Simulation summary

| crystal | space group | system | functional | remark | result |
|---|---|---|---|---|---|
| pristine Pt(111) | - | Cl atom (in Cl4W; bonded to W, and to Pt of the surface) of the adsorbed product of the step WCl5 → WCl4* + Cl*, surface concentration Γ = 0.94 nm⁻² | r2SCAN+rVV10 | the program warned about the relaxation's electronic state; the product may have lower forms | chlorine–tungsten bond length 2.63 angstrom; length of the Cl-Pt bond to the substrate 2.37 angstrom; vertical distance above the highest heavy atom of the adsorbate-free surface 2.4 angstrom |
| porous organosilicate glass (SiCOH) with a CH3:Si ratio of 2:3 (Si27C18O45H54 model) | - | reaction Si-O + CH3OH → Si-OCH3 + H-O of one molecule with one Si-O bond, a single typical 1.62 Å bond between the attacked Si (bound to 3 O, 1 C) and the leaving O (bound to 2 Si, bond angle 150°) | r2SCAN on r2SCAN+rVV10 geometries | not checked against measurements; the glass is a bond-switching model | insertion energy of the intact molecule from the gas phase to a site beside the bond in the empty glass -0.19 eV |
| alpha-Al2O3 | R-3c | F on O's site next to Mg on Al's site, charge +1, spin 1/2, about C1 symmetry, nucleus: Al with 6 O at 1.85 to 1.95 Å, 1.94 Å from the atom with the most spin | HSE06 hybrid DFT | HSE06, which gave the structure, may spread the hole too far | ²⁷Al nuclear quadrupole coupling constant (NQCC) 4.21 MHz; nuclear quadrupole coupling asymmetry η 0.54; spin density integrated over the atom's Voronoi cell -0.005 electrons; local s-channel spin population (PAW-sphere projection) -0.002 electrons; p-projected spin magnetization within the atom's PAW sphere -0.004 electrons; atomic d spin population ρd (PAW sphere) -0.001 electrons |
| wurtzite GaN | P63mc | pair made of a Mn atom occupying a Ga lattice site and a B atom occupying a Ga lattice site, q = -1, S = 5/2, approximately C1 symmetry | HSE06 hybrid DFT | - | total spin population on the B atoms 0.01 electrons; total spin population on the Ga atoms 0.10 electrons; total spin population on the Mn atoms 4.58 electrons; total spin population on the N atoms 0.31 electrons |
| the reaction CH3C* → CH3* + C* on Al/Cu-terminated η2-CuAl(001) (axes b < c < a) | - | - | rev-vdW-DF2 | not checked against measurements | reaction energy E_rxn, non-interacting separate adsorbates 0.24 eV |
| H2 adsorbed on Ir(211) precovered with 2.2 (EtCp) per nm² | - | 1.82 nm² cell | r2SCAN+rVV10//rev-vdW-DF2 | the same calculation in rev-vdW-DF2 missed its lab check on clean surfaces | adsorption energy E_ads (negative = bound) -0.06 eV |
| zinc-blende GaP | - | pair made of interstitial H and a Si atom occupying a Ga lattice site, charge +1, spin 1/2, about C3v symmetry, nucleus: Si with 1 H at 1.63 Å and 3 P at 2.24 Å, part of the defect, 3.25 Å from the atom with the most spin | HSE06 hybrid DFT | this charge is never the stable one; the isotropic part lacks core polarization | Si-29 contact hyperfine constant -300 MHz; silicon-29 dipolar hyperfine coupling constant (A∥ − A_iso)/2 -42.1 MHz |
| AlN (wurtzite), Zn content 8.33% and Zr content 8.33% of cation sites | - | (0001) film, in-plane biaxial strain +2%, a single quasi-random Al40Zn4Zr4N48 configuration, best (lowest) unconstrained path found for reversing P in 48 f.u. | HSE06 on r2SCAN+rVV10 geometries | - | calculated band gap (at the transition state) 3.34 eV |
| wurtzite AlN | - | pair made of a Ti atom occupying an Al lattice site and a Li atom occupying an Al lattice site, charge -2, spin 1/2, about Cs symmetry, nucleus: Al with 4 N at 1.85 to 1.90 Å, 3.21 Å from the atom with the most spin, mean of 2 alike | r2SCAN on HSE06 geometries | the isotropic part lacks core polarization | a_iso(²⁷Al) 10.7 MHz; ²⁷Al anisotropic hyperfine constant b (A∥ = a + 2b) 0.92 MHz |
| non-passivated (11-20) surface of 4H-SiC | - | surface C atom (bonded to H and 3 Si; level with the adsorbate-free surface's top heavy atom) beside reacted EtOH (split into C2H5O (on Si) and H (on C)), surface concentration Γ = 0.93 nm⁻² | PBEsol ΔSCF on r2SCAN+rVV10 geometries | other products may be lower | EB(C 1s) (adsorbate-free surface E_vac = 0, calibrated to one experimental line) 288.96 eV; ΔBE(C 1s) vs. the substrate peak 0.86 eV |
| amorphous oxide of Ga and Zn in the atomic ratio 1:5 | - | O atom (bonded to 2 Ga and 1 Zn; 2.76 Å from the defect) at interstitial H (charge -1; as a hydroxyl; nearest metals Ga at 2.3 Å, Zn at 2.6 Å, Zn at 2.7 Å, Ga at 2.7 Å and Ga at 3.4 Å) | HSE06 on r2SCAN geometries | such values missed their lab check; a learned potential made the glass; metals trap two of the electrons, and in HSE06 such forms are almost never as stable as charge +1 | ¹⁷O C_Q 5.73 MHz |
| Si–Si scission by aqueous NH4⁺/HF2⁻ in SiH2(OH)-SiH3 (Si cluster model) | - | 1 M pre-complexed etchant, +3 explicit H2O, associative route | LC-ωPBE-D3(BJ)/SMD//B3LYP-D4 | this method missed its lab check; in ωB97M-V/SMD it lies below a neighboring minimum, so is no barrier from that side | ΔG‡ of TS4 (H transfer) measured from the separated reactants at 25 °C 62.6 kJ/mol |
| CZr | Fm-3m | Os diffusion by exchange with a vacancy, substituting for C, as a complex with a vacant C site | PBEsol on r2SCAN geometries | the same calculation in r2SCAN missed its lab check | activation energy of diffusion at a fixed vacancy concentration 1.28 eV |
| single Ag adatom at a close-packed step of Au(100) | - | - | transition-state theory on RPBE with r2SCAN+rVV10's prefactor | the same calculation in r2SCAN+rVV10 missed its lab check on barriers | k_terrace per path for hopping (T = 25 °C) 240000 s⁻¹; k_terrace per path for hopping (T = 100 °C) 6.2e+06 s⁻¹; k_terrace per path for hopping (T = 250 °C) 2.6e+08 s⁻¹; k_terrace per path for hopping (T = 400 °C) 2e+09 s⁻¹ |
| a-SiO2 with 4.1 F/nm² | - | ligand transfer F* + AlCl3 → Cl* + AlFCl2, which hands Cl to a top Si atom (originally bonded to 3 O and 1 F), lateral cell area of 1.45 nm² | RPBE//r2SCAN+rVV10 | not checked against measurements; one patch of a glass that a learned potential made; the surface is metastable, as it has a lower form | binding energy of the reactant on the surface before reaction (negative if bound) 0.03 eV; energy of the separated products relative to the separated reactants 0.30 eV; reaction energy from the separated reactants to the adsorbed products, before desorption 0.26 eV; desorption energy (E_des) of the gas-phase product 0.05 eV |
| clean (010) face of orthorhombic NiSi (Pnma, shortest axis b) | - | N atom (in C8H24N4Ta; bonded to 2 C and Ta; one of 2 alike) of reacted Ta(NMe2)5 (split into C8H24N4Ta (on Ni and Si) and C2H6N (on Ni and Si)), surface concentration Γ = 0.44 nm⁻² | PBEsol ΔSCF on r2SCAN+rVV10 geometries | not checked against measurements; the thin slab distorts; the surface is metastable, as it has a lower form; other products may be lower; a charge-transfer final state, so the main line may lie higher | core-level N 1s binding-energy shift (relative to N bonded to 2 C and Ta in gaseous Ta(NMe2)5, a mean over 5 such atoms, after adding the adsorbate-free surface's work function) 0.36 eV |
| Ru | P63/mmc | defect pair of interstitial hydrogen and off-center chlorine substituting for ruthenium, 96-atom host supercell | PBEsol on rescaled r2SCAN geometries | not checked against measurements; may include binding to the vacancy beside Cl | binding energy of the lowest-energy configuration found (positive = attractive) 0.303 eV |
| monoclinic HfO2(-111) after chlorination, with terminal and bridging Cl densities of 2.3 and 6.9 per nm² | - | recoil ejection of O from the surface, θ = 25° from the outward normal, φ random over open azimuths, O with 3 O-Hf surface bonds sitting 2.20 Å beneath the highest atom, 1.31 nm² cell, T = 0 K | r2SCAN meta-GGA | - | mean length of its O-Hf bonds to the surface before the kick 2.03 angstrom; q(O) of the kicked atom (Bader partitioning, before recoil) -1.25 e; average net atomic charge (Bader) per Hf atom bonded to it before the recoil is applied 2.57 e |
| individual Nb atom on the (100) surface of Ta | - | - | RPBE | the same calculation in r2SCAN+rVV10 missed its lab check on metal adatoms | adsorption energy relative to the free atom (negative = bound) -5.846 eV |
| NH3-assisted hydrolysis of the Si–N bond in the silicon nitride cluster model Si(NH2)(OH)2-N(SiH3)2 in aqueous solution | - | explicit solvation by 3 further H2O, 1 mol dm⁻³ etchant, by an associative mechanism | LC-ωPBE-D3(BJ)/SMD//B3LYP-D4 | this method missed its lab check; ωB97M-V's Si-N barriers are far below those from measured etch rates | effective activation Gibbs energy at 25 °C (maximum rise above the lowest preceding minimum, reactants included) 61.2 kJ/mol; base-10 logarithm of the per-bond Eyring rate in s⁻¹ at 25 °C and an etchant concentration of 1 mol L⁻¹ 2.1 |
| Rh at the Σ3 (111)[1-10] symmetric tilt grain boundary in bcc Mo | - | substituting on the most open Mo site, one solute atom per 0.69 nm² | r2SCAN meta-GGA | this method missed its lab check | dopant or impurity segregation energy, bulk Mo substitutional site as zero (negative if trapped) -1.19 eV |
| amorphous silicon nitride with excess silicon and 13 at.% incorporated H (SiN:H, simulated as Si52N56H16) | - | reaction Si-Si + H2 → Si-H + H-Si of one molecule with one Si-Si bond, at one 2.37 Å bond picked as typical, with the attacked Si bonded to 2 N and 2 Si, and the leaving Si to 1 H, 2 N and 1 Si at angles of 100°, 114° and 119° to the bond, before the molecule comes | r2SCAN+rVV10 | the glass is a bond-switching model | QTAIM charge of the attacked Si center 1.52 e; Bader effective charge of the departing Si atom 2.06 e |
| bare Cu(100) | - | band of the rock of CH3 bonded to N (the 3rd highest in wavenumber of 4 such; one mode per cell) at the reacting site after the step SiMe3(NMe2) → SiMe3* + NMe2*, 1.0 nm² cell | rev-vdW-DF2 | such values missed their lab check in r2SCAN+rVV10; the product may have lower forms | ω_harm 1063 cm^-1 |
| pristine Ni(111) | - | ordered monolayer of the sulfonic acid C8H18O3S (R-SO3H → RSO3* + ½ H2, R = octyl), coverage 3.85 molecules nm⁻², 1 per surface cell | rev-vdW-DF2 | not checked against measurements; uncertain by about 0.2 μB | m_spin(coated FM slab) − m_spin(uncoated FM slab) 0.2 μB per molecule |
| amorphous oxide of In and Zn in the atomic ratio 2:1 | - | O atom (bonded to 2 In and 2 Zn; 2.77 Å from the defect) at two interstitial H from a split H2 (charge 0; as one H on metal and a hydroxyl; the metals nearest to either H are Zn at 1.8 Å, In at 2.0 Å, Zn at 2.5 Å, In at 2.6 Å and In at 2.6 Å) | r2SCAN meta-GGA | such values missed their lab check; a learned potential made the glass | ¹⁷O C_Q -3.77 MHz; asymmetry parameter of the nuclear quadrupole interaction 0.50 |
| H-covered Si0.5Ge0.5(100) surface (2×1, 1 H on each dimer atom) | - | etch step (*Si)SiH3 → *SiH + SiH2(g) (SiH2 leaving; once the site has reacted with 2 H2), reacting Si with initial Si–H 1.48, 1.49, 1.49 Å and Si–Si 2.35 Å, 1.48 Å and 2.35 Å bonds cleaved, 1.22 nm² supercell | rev-vdW-DF2//r2SCAN+rVV10 | r2SCAN+rVV10 missed its lab check on desorption; may include the relief of strain in an etched pit; one random arrangement of the alloy | reaction energy (products separated) 2.65 eV |
| AlOs | Pm-3m | disorder due to antisite defects, order parameter η = 0.00 (η = 1 ordered, η = 0 random), parallel initial spins, ions fixed, isotropic average, Mott two-current model (channel conductivities added) | LDA + Kubo-Greenwood on PBEsol geometries | not checked against measurements; run without spin, though such a defect may be magnetic; the lattice partly rebuilt itself on relaxing; a cell changed shape, which a film might not allow; relaxed without spin | residual resistivity ρ0 191 uOhm cm |
| amorphous InGaZnO4 (cooled at 270 K/ps) | - | O atom (bonded to 1 Ga and 2 Zn; 3.95 Å from the defect) at interstitial H (charge +1; as a hydroxyl; nearest metals Zn at 2.3 Å, Zn at 2.5 Å, Ga at 2.7 Å, Ga at 3.0 Å and In at 3.0 Å) | LAK on r2SCAN geometries | such values missed their lab check; a learned potential made the glass | ¹⁷O C_Q 3.65 MHz |
| gas-phase transition state leading from Pt(CH3)2(CO)2 and SiH2Cl2 to the oxidative-addition product Pt(SiH2Cl)(CH3)2Cl(CO)2 | - | on the singlet potential energy surface | ωB97X-D3(BJ) | - | bond-breaking Si···Cl distance 2.32 angstrom; Mayer bond order (MBO) of the Si–Cl bond being broken 0.76; incipient Pt–Si bond distance 2.49 angstrom; MBO(Pt···Si) for the bond being formed 0.52; incipient Pt–Cl bond distance 2.55 angstrom; MBO(Pt···Cl) for the bond being formed 0.32 |
| a-ZrSiO4 | - | one H2O molecule, at one cell's bottleneck, in a ring of 2 Zr, 4 Si and 6 O atoms, centred 2.05 Å from the nearest atom of the undisturbed glass, closest contact H to O 1.90 Å, at the transition state | r2SCAN+rVV10 | a learned potential made the glass; bonds of the glass change; for the intact gas, which may also react with the glass; one of the path's saddles is unconfirmed, so the barrier may be too low; a lower path may be missing | harmonic vibrational frequency of the guest's 7th highest mode with the glass atoms frozen 380 cm^-1; harmonic vibrational frequency of the guest's 8th highest mode with the glass atoms frozen 270 cm^-1 |
| diamond cubic Si | Fd-3m | Au on Si's site next to interstitial Li, net spin 2 μB at charge 0 and 1 μB at charge -1 | HISS | the spin is unsure; this method missed its lab check | (0/−) level relative to the valence band maximum 0.91 eV; (0/−) level's depth below the conduction band minimum 0.51 eV |
| gaseous MoCl4(OMe) | - | name: tetrachloro(methoxo)molybdenum | ωB97M-V//ωB97X-D3(BJ) | not checked against measurements | adiabatic IP 8.83 eV |